We ran r2SCAN meta-GGA on In7PAs6 (space group R3m) (at a pressure of 2 GPa) (remark: without LO-TO splitting) and found that its top optical phonon is 328 cm-1.
When La2Ga2AlAs5 (space group I-4m2) (keeping the In2Ga2AlAs5 lattice) is calculated with PET-OMAD-S (machine-learned potential), the lowest optical phonon at the zone centre (negative if imaginary) is -70.58 cm⁻¹.
When Zr7TiC2N2 (space group Imm2) is calculated with DFT-LDA, the density of states within about 0.4 eV of the Fermi level is 0.651 states/eV per atom.
Experiment gives BaAu2SnS4 (C2221) a density of 6.418 g/cm³ (X-ray density). When BaAu2SnS4 (space group I222) is calculated with r2SCAN meta-GGA, the density is 6.030 g/cm³, the mean distance to the nearest neighbour is 2.460 Å, the lattice constant a is 6.555 Å, the lattice constant b is 7.953 Å, the lattice constant c is 8.222 Å and the mean distance from the S site to its 2 nearest neighbours is 2.378 Å.
We ran PET-MAD-S 1.6 (machine-learned potential) on KZnSb (space group P6_3/mmc) and found that its mean lattice thermal conductivity at 300 K is 3.667 W/(m K), its lattice thermal conductivity across the c axis at 300 K is 4.905 W/(m K), its lattice thermal conductivity along the c axis at 300 K is 1.190 W/(m K) and its mean lattice thermal conductivity at 300 K with a single isotope of each element is 3.760 W/(m K).
We ran r2SCAN meta-GGA on Zr2AuCu (space group P4/mmm) (remark: doubtful) and found that its density of states within about 0.2 eV of the Fermi level is 1.134 states/eV per atom.
We ran r2SCAN meta-GGA on h-MgO (space group P63/mmc) (-0.75% biaxial strain in the (11-20) plane) and found that its strain normal to the (11-20) plane is 0.825 %.
We ran DFT-LDA on NbTiPtSe6 (space group P3m1) and found that its theoretical band gap is 0.0 eV.
We ran r2SCAN meta-GGA on ordered Mg0.4Cd0.6O (space group I4/mmm) and found that its volume is 12 Å³/atom.
When YScN2 (space group Pmmn) is calculated with N12 (remark: without LO-TO splitting), the top optical phonon is 574 cm-1.
We ran optB88-vdW on PbHgSe2 (space group P3m1) (remark: without LO-TO splitting) and found that its top optical phonon is 186 cm-1.
When AcInF6 (space group R-3m) (at a pressure of 8 GPa) is calculated with HSE06+BSE, the binding energy of the lowest direct exciton is 1.150 eV and the refractive index at 589 nm with excitons is 1.665.